Computed values

| Crystal | Case | Functional | Remark | Result |
|---|---|---|---|---|
| ZnAl2P2I2 | sheet | DFT (PBE) | doubtful | valence band maximum below the vacuum level 5.10 eV |
| Sn2Ge2Se3S | sheet | PBE0@PBE | - | calculated band gap 1.89 eV |